According to r2SCAN+rVV10, the reaction GeCl4(g) → GeCl3* + Cl* (dissociative adsorption) at the two atoms of one dimer (bare Ge and bare Ge) on H-terminated Ge(001)-(2×1) except at the reaction site (slab model with a 2.56 nm² lateral cell) has a length of the new Ge-Ge bond in the product of 2.44 Å and a length of the new Cl-Ge bond in the product of 2.18 Å.